DFT results

Ga₂ScB₃As₆ (P3m1)
functional: PBE
D_calc: 4.849 g/cm³
nearest-neighbor distance averaged over all atoms: 2.246 Å
lattice parameter a: 3.668 Å
cell length c: 19.59 Å
average distance from the As site to the atoms in its nearest-neighbour shell: 2.329 Å